DFT results

At the PBEsol level, MoTeSeF (P2/m) (1:1 superlattice) (remark: doubtful: the cells may differ in a second way, such as a distortion that only some of them made, so their differences needn't come from the stated change) shows an average volume per atom of 17.7 Å3/atom.

At the optPBE-vdW level, ZnAu₂GeTe₄ (I4̄) shows an average volume per atom of 31.4 Å3/atom.